DFT results

Q: What does ωB97X-D3(BJ) give for gaseous CCl2Br⁺ (singlet, cation of: bromodichloromethyl radical)?
A: The C–Cl distance (center to ligand) is 1.640 angstrom, the d(C–Br) is 1.801 angstrom, the bond angle ∠(Br–C–Cl) is 120 ° and the angle subtended at C by two Cl atoms is 120 °.

Q: What does ωB97X-D3(BJ) give for gaseous CCl2⁻ (doublet, anion of: dichloromethylene)?
A: The C–Cl distance (center to ligand) is 1.862 angstrom and the angle subtended at C by two Cl atoms is 104 °.

Task: estimate the r²SCAN result for the C-Cl pair (interstitial C and Cl on Cu's site) in Cu in Fm-3m (108 atoms in the defect-free supercell).
Answer: distance between the carbon and chlorine atoms in the most energetically favorable arrangement found 3.38 angstrom

Q: What does ωB97X-D3(BJ) give for gaseous CCl2I (name: dichloroiodomethyl radical)?
A: The C–Cl distance (center to ligand) is 1.697 angstrom, the d(C–I) is 2.051 angstrom, the angle subtended at C by two Cl atoms is 117 ° and the bond angle ∠(Cl–C–I) is 119 °.